Calculated properties

According to rev-vdW-DF2 on r2SCAN+rVV10 geometries, the reaction Si-CH3 + HF → Si-F + CH4 of one molecule with one Si-CH3 bond in OSG network (SiCOH) of composition Si22C22O33H66 with as many CH3 groups as silicon atoms (for one representative 1.84 Å Si–C bond, attacked Si coordinated by 3 O and 1 C, leaving C by 3 H and 1 Si, at 110°, 111° and 112° to the breaking bond) (remark: not checked against measurements; the glass is a bond-switching model) has a pre-reactive complex energy relative to the separated reactants (free molecule and empty glass) of -0.47 eV. At the r2SCAN on r2SCAN+rVV10 geometries level, the reaction P=O + HF → P(F)-OH of one molecule with one P=O bond in phosphosilicate glass with one P to eight Si (modelled as Si32P4O74) (at one 1.45 Å bond picked as typical, with the attacked P bonded to O at 1.45, O at 1.55, O at 1.55 and O at 1.59 Å, and the double bond's O to 1 P) (remark: not checked against measurements; the glass is a bond-switching model) shows a pre-reactive complex energy relative to the separated reactants (free molecule and empty glass) of -0.60 eV. At the r2SCAN+rVV10 level, the reaction Si-CH3 + NH3 → Si-NH2 + CH4 of one molecule with one Si-CH3 bond in OSG network (SiCOH) of composition Si27C18O45H54 with 1.5 silicon atoms per CH3 group (scissile bond of 1.83 Å chosen to give a low-energy product, attacked Si center bearing 3 O and 1 C, departing C bearing 3 H and 1 Si, angled 110°, 111° and 113° from that bond) (remark: not checked against measurements; the glass is a bond-switching model) shows a pre-reactive complex energy relative to the separated reactants (free molecule and empty glass) of -0.27 eV. At the r2SCAN on r2SCAN+rVV10 geometries level, the reaction Si-H + HCl → Si-Cl + H2 of one molecule with one Si-H bond in hydrogenated amorphous silicon carbide (SiC:H) with 42% H (modelled as Si40C44H60) (at one 1.49 Å bond picked for a low transition state and for a low product, with the attacked Si bonded to 1 H and 3 C, and the leaving H to 1 Si) (remark: not checked against measurements; the glass is a bond-switching model) shows a pre-reactive complex energy relative to the separated reactants (free molecule and empty glass) of 0.34 eV. According to r2SCAN+rVV10, the reaction Si-C + H2 → Si-H + H-C of one molecule with one Si-C bond in amorphous SiCN:H dielectric whose H atomic fraction is 39% (represented by Si36N22C28H54) (at a 1.92 Å scissile bond chosen as representative, where the attacked silicon has 2 N and 2 C ligands and the leaving carbon binds 4 Si, its other bonds at 98°, 106° and 108° to this one) (remark: not checked against measurements; the glass is a bond-switching model) has a pre-reactive complex energy relative to the separated reactants (free molecule and empty glass) of -0.11 eV. According to r2SCAN on r2SCAN+rVV10 geometries, the reaction Si-F + HCl → Si-Cl + HF of one molecule with one Si-F bond in amorphous fluorinated silicon oxide (SiOF) with 7 at.% fluorine (simulation cell Si36F8O68) (for a single 1.58 Å bond chosen for its low-energy transition state, bond lengths at the attacked atom Si–F 1.58 Å and Si–O 1.60, 1.61 and 1.61 Å, departing F bound to 1 Si) (remark: not checked against measurements; the glass is a bond-switching model) has a pre-reactive complex energy relative to the separated reactants (free molecule and empty glass) of 0.02 eV. According to rev-vdW-DF2 on r2SCAN+rVV10 geometries, the reaction Si-N + HF → Si-F + H-N of one molecule with one Si-N bond in Si-rich a-SiN:H with 13 at.% H (Si52N56H16 model) (one representative scissile bond of 1.71 Å making angles of 115° and 118° at N, first shells: 1 H and 3 N around the attacked Si, 3 Si around the leaving N) (remark: not checked against measurements; the glass is a bond-switching model) has a pre-reactive complex energy relative to the separated reactants (free molecule and empty glass) of -0.03 eV. According to r2SCAN on r2SCAN+rVV10 geometries, the reaction Si-C + H2O → Si-OH + H-C of one molecule with one Si-C bond in amorphous SiCN:H dielectric whose H atomic fraction is 21% (represented by Si46N32C26H28) (at one 1.92 Å bond picked for a low transition state, with the attacked Si bonded to 1 H, 1 N and 2 C, and the leaving C to 1 H and 3 Si at angles of 97°, 112° and 133° to the bond) (remark: not checked against measurements; the glass is a bond-switching model; this glass's gap and easiest reactions may be those of defects) has a pre-reactive complex energy relative to the separated reactants (free molecule and empty glass) of -0.31 eV. At the rev-vdW-DF2 on r2SCAN+rVV10 geometries level, the reaction Si-OH + HF → Si-F + H2O of one molecule with one Si-OH bond in amorphous SiO2 with one OH group per six Si atoms (Si36O75H6 model) (for cleavage of one typical Si–O bond of length 1.61 Å, Si center bound to 4 O, departing O bound to 1 H and 1 Si, Si–O–H angle 124°) (remark: not checked against measurements; the glass is a bond-switching model) shows a pre-reactive complex energy relative to the separated reactants (free molecule and empty glass) of -0.56 eV. According to r2SCAN+rVV10, the reaction Si-N + H2S → Si-SH + H-N of one molecule with one Si-N bond in SiN:H (amorphous, H content 20 at.%, model Si44N62H26) (one representative scissile bond of 1.77 Å making angles of 106° and 126° at N, first shells: 1 H and 3 N around the attacked Si, 3 Si around the leaving N) (remark: not checked against measurements; the glass is a bond-switching model) has a pre-reactive complex energy relative to the separated reactants (free molecule and empty glass) of 1.32 eV. At the r2SCAN on r2SCAN+rVV10 geometries level, the reaction B-N + NH3 → B-NH2 + H-N of one molecule with one B-N bond in amorphous SiBCN network in which 8% of the atoms are hydrogen (simulation cell Si28B24N54C8H10) (at one 1.51 Å bond selected for low product energy, attacked B coordinated by 3 N, leaving N by 1 B and 2 Si, its other bonds at 96° and 105° to the breaking bond) (remark: not checked against measurements; the glass is a bond-switching model; this glass's gap and easiest reactions may be those of defects) shows a pre-reactive complex energy relative to the separated reactants (free molecule and empty glass) of -0.39 eV. According to PBE0-D3(BJ) on r2SCAN+rVV10 geometries, the reaction B-N + H2 → B-H + H-N of one molecule with one B-N bond in sp²-bonded a-BN (a single typical 1.44 Å bond between the attacked B (bound to 3 N) and the leaving N (bound to 3 B, angles to the bond 110° and 119°)) (remark: not checked against measurements; the glass is a bond-switching model) has a pre-reactive complex energy relative to the separated reactants (free molecule and empty glass) of -0.08 eV. According to rev-vdW-DF2 on r2SCAN+rVV10 geometries, the reaction Si-O + H2 → Si-H + H-O of one molecule with one Si-O bond in non-crystalline HfSiO4 (at one 1.62 Å bond between the attacked Si (bonded to 4 O) and the leaving O (bonded to 1 Si and 2 Hf, at 98° and 155° to the bond), selected for its low transition state) (remark: not checked against measurements; a learned potential made the glass; the search is unsure in glasses with a metal) has a pre-reactive complex energy relative to the separated reactants (free molecule and empty glass) of 0.26 eV. At the r2SCAN on r2SCAN+rVV10 geometries level, the reaction Zr-O + NH3 → Zr-NH2 + H-O of one molecule with one Zr-O bond in non-crystalline ZrO2 (breaking one 2.03 Å bond, chosen for its low saddle-point energy, between an attacked Zr with 7 O ligands and a leaving O linking 3 Zr at 106° and 110° to the bond) (remark: not checked against measurements; a learned potential made the glass; other bonds change too; the search is unsure in glasses with a metal) shows a pre-reactive complex energy relative to the separated reactants (free molecule and empty glass) of -0.02 eV. According to r2SCAN on r2SCAN+rVV10 geometries, the reaction Na-O + H2O → Na-OH + H-O of one molecule with one Na-O bond in non-crystalline Na2Si2O5 (at one typical 2.2 Å bond of the attacked NaO6 unit, leaving-group O attached to 1 Si and 3 Na, its other bonds at 93°, 103° and 124° to this one) (remark: not checked against measurements; a learned potential made the glass; other bonds change too; the search is unsure in glasses with a metal) has a pre-reactive complex energy relative to the separated reactants (free molecule and empty glass) of -0.70 eV. At the r2SCAN on r2SCAN+rVV10 geometries level, the reaction Ge-O + HF → Ge-F + H-O of one molecule with one Ge-O bond in non-crystalline GeO2 (local geometry of one site selected for a low transition state: Ge–O 1.73 Å, Ge–O–Ge 130°, 4 O nearest neighbours at the attacked Ge, 2 Ge at the leaving O) (remark: not checked against measurements; a learned potential made the glass) shows a pre-reactive complex energy relative to the separated reactants (free molecule and empty glass) of -0.51 eV. According to PBE0-D3(BJ) on r2SCAN+rVV10 geometries, the reaction Si-O + H2 → Si-H + H-O of one molecule with one Si-O bond in amorphous silicon oxycarbide with 9% C and no H (modelled as Si42C10O64) (at one 1.61 Å bond picked as typical, with the attacked Si bonded to 4 O, and the leaving O to 2 Si at an angle of 121° to the bond) (remark: not checked against measurements; the glass is a bond-switching model) has a pre-reactive complex energy relative to the separated reactants (free molecule and empty glass) of -0.16 eV. According to rev-vdW-DF2 on r2SCAN+rVV10 geometries, the reaction Si-O + H2O → Si-OH + H-O of one molecule with one Si-O bond in methylated silica glass (SiCOH) with three Si atoms per methyl group (simulation cell Si30C10O55H30) (for a single site chosen for its low-energy product, bond length 1.63 Å, the Si under attack bound to 3 O and 1 C and the departing O to 2 Si at 151° to that bond) (remark: not checked against measurements; the glass is a bond-switching model) has a pre-reactive complex energy relative to the separated reactants (free molecule and empty glass) of 0.10 eV. According to rev-vdW-DF2 on r2SCAN+rVV10 geometries, the reaction Si-O + H2O → Si-OH + H-O of one molecule with one Si-O bond in non-crystalline MgSiO3 (at one 1.71 Å bond selected for low product energy, attacked Si coordinated by 4 O, leaving O by 2 Si and 1 Mg, its other bonds at 112° and 112° to the breaking bond) (remark: not checked against measurements; a learned potential made the glass; other bonds change too; the search is unsure in glasses with a metal; counted from a lower form of the glass) has a pre-reactive complex energy relative to the separated reactants (free molecule and empty glass) of -0.20 eV. According to PBE0-D3(BJ) on r2SCAN+rVV10 geometries, the reaction Si-N + HCl → Si-Cl + H-N of one molecule with one Si-N bond in amorphous SiOCN network in which 11% of the atoms are hydrogen (simulation cell Si40O40N18C10H14) (one representative scissile bond of 1.81 Å making angles of 106° and 127° at N, first shells: 2 O and 2 N around the attacked Si, 3 Si around the leaving N) (remark: not checked against measurements; the glass is a bond-switching model) has a pre-reactive complex energy relative to the separated reactants (free molecule and empty glass) of -0.08 eV. At the PBE0-D3(BJ) on r2SCAN+rVV10 geometries level, the reaction Zn-O + H2O → Zn-OH + H-O of one molecule with one Zn-O bond in amorphous InGaZnO4 (at one 1.89 Å bond picked as typical, with the attacked Zn bonded to 4 O, and the leaving O to 2 Ga and 1 Zn at angles of 114° and 128° to the bond) (remark: not checked against measurements; a learned potential made the glass; other bonds change too; the search is unsure in glasses with a metal) shows a pre-reactive complex energy relative to the separated reactants (free molecule and empty glass) of -0.13 eV. According to rev-vdW-DF2 on r2SCAN+rVV10 geometries, the reaction B-O + NH3 → B-NH2 + H-O of one molecule with one B-O bond in BPSG with an atomic ratio B:P:Si = 3:2:14 (modeled as Si28B6P4O75) (one site chosen for a low-lying TS, bond length 1.37 Å, attacked B neighbors: 3 O, leaving O neighbors: 1 B + 1 Si, B–O–Si angle: 144°) (remark: not checked against measurements; the glass is a bond-switching model) has a pre-reactive complex energy relative to the separated reactants (free molecule and empty glass) of -0.45 eV. At the PBE0-D3(BJ) on r2SCAN+rVV10 geometries level, the reaction Si-N + NH3 → Si-NH2 + H-N of one molecule with one Si-N bond in non-crystalline Si3N4 (a single typical 1.74 Å bond between the attacked Si (bound to 4 N) and the leaving N (bound to 3 Si, angles to the bond 118° and 124°)) (remark: not checked against measurements; a learned potential made the glass; other bonds change too) shows a pre-reactive complex energy relative to the separated reactants (free molecule and empty glass) of 1.31 eV. According to r2SCAN on r2SCAN+rVV10 geometries, the reaction Si-H + HF → Si-F + H2 of one molecule with one Si-H bond in hydrogenated amorphous silicon, with 10% H (modelled as H12Si108) (at one 1.49 Å bond picked for a low transition state, with the attacked Si bonded to H at 1.49, H at 1.49, Si at 2.30 and Si at 2.30 Å, and the leaving H to Si at 1.49 Å, the 1st of 2 such) (remark: not checked against measurements; a learned potential made the glass; some cells of the glass have a lower form) has a pre-reactive complex energy relative to the separated reactants (free molecule and empty glass) of -0.27 eV.